Simulation summary

GGA-PBE predicts that S_P (3-fold site) in Mo1 Ni1 P1 (P6̄2m) (sublattice concentration 1/9) has a lattice parameter along the a axis of 5.859 angstrom, a unit-cell parameter c of 3.743 angstrom, an average distance from the dopant site to its 3 nearest neighbors of 2.238 angstrom and a relative change in volume per atom of -0.017 %.

r²SCAN predicts that Ge_Si (site 1 of 8) in Nb1 Si8 Ti2 V1 (Pmm2) (12.5% Ge doping) has a lattice parameter along the a axis of 3.510 angstrom, a cell length b of 3.576 angstrom, a unit-cell parameter c of 13.65 angstrom, an average distance from the dopant site to its 8 nearest neighbors of 2.633 angstrom and a relative change in volume per atom of 1.682 %.

r²SCAN gives Mn_Ni in K1 Ni2 Se2 (I4/mmm) (sublattice concentration 1/10) a lattice parameter along the a axis of 3.846 angstrom, a unit-cell parameter c of 13.91 angstrom, an average distance from the dopant site to its 4 nearest neighbors of 2.489 angstrom and a relative change in volume per atom of 3.225 %.

PBE+D3(BJ) predicts that As_Se (site 2 of 3) in Mo1 S1 Se3 Ta1 (P3m1) (8.33% As-doped, under +1% (0001) epitaxial strain) has a lattice parameter along the a axis of 3.356 angstrom, a unit-cell parameter c of 12.38 angstrom, an average distance from the dopant site to its 3 nearest neighbors of 2.613 angstrom and a relative change in volume per atom of -0.594 %.